zirconium pentatelluride (Cmcm); PET-MAD-S 1.6+D3(BJ) (machine-learned potential); heat of formation -0.59 eV/atom
Rb2TeCl4Br2 (I4/mmm), +1.6% uniaxial strain along [110]; CHGNet 0.3.0 (machine-learned potential); V/N 34.4 Å^3/atom
CoW5Ta6 (Immm); MACE-MPA-0 (machine-learned potential); heat of formation -0.10 eV/atom
Pt8Rh (I4/mmm), +1.5% uniaxial strain along [001]; MACE-MPA-0 (machine-learned potential); V/N 15.6 Å^3/atom
CuAg8 (C2/m), +4.5% biaxial strain in the (100) plane, other dimensions held; GGA-PBEsol; DOS near E_F (about ±0.2 eV) 0.271 states/eV per atom; energy difference ΔE with respect to the unstrained lattice 47.35 meV/atom; mean in-plane normal stress in the tension-positive convention 9.188 GPa
Ga3Ir2RuSc3 (P-62m); GGA-PBEsol (remark: doubtful); DOS near E_F (about ±0.2 eV) 0.767 states/eV per atom
B2 WMo (Pm-3m), +2% biaxial strain in the (001) plane; optB88-vdW (remark: without LO-TO splitting); ω_max(Γ) 163 cm^-1
BeRbP (P63/mmc); optPBE-vdW; V/N 22.7 Å^3/atom
Cu3AsS4 (Fmm2); r²SCAN (remark: doubtful: the gap is so narrow that the bands may be crossed or inverted); calculated band gap 0.05 eV [measured: Cu3AsS4 (enargite, Pmn21): band gap = 1.28 eV]
Ti3SrO7 (P21/m), +1% uniaxial strain along [100]; GGA-PBEsol; directionally averaged hole effective mass (harmonic mean) 2.228 m0; energy difference ΔE with respect to the unstrained lattice 0.497 meV/atom; stress along the uniaxial loading direction (positive for tension) 1.522 GPa
ZrScP2 (Imma); r²SCAN; density ρ 4.420 g/cc; average nearest-neighbour interatomic distance 2.648 Å; unit-cell parameter a 7.488 Å; length of lattice vector b 10.60 Å; unit cell dimension c 7.499 Å
lead monotelluride (P63/mmc); r²SCAN; median optical transition energy E_med 2.667 eV